Simulation summary

Formula	Space group	Theory	Result
Sc4AsS4	C2/m	DFT (PBEsol)	lowest optical phonon at the zone centre (negative if imaginary) 125.8 cm⁻¹
rhombohedral Ir4As4TeS3	R3, No. 146	DFT (PBEsol)	lowest optical phonon at the zone centre (negative if imaginary) 113.9 cm⁻¹; mean electronic relative permittivity 16.82; onset of strong absorption (10 per μm) 1.958 eV; reflectance at 589 nm 47.96 %; refractive index at 589 nm 5.374; extinction coefficient at 589 nm 0.823
ZrPdGe	P63mc	PET-OMAD-S (machine-learned potential)	lowest optical phonon at the zone centre (negative if imaginary) 110.4 cm⁻¹
rhombohedral SrPdAs2O6	R3m, No. 160	DFT (PBEsol)	lowest optical phonon at the zone centre (negative if imaginary) 10.95 cm⁻¹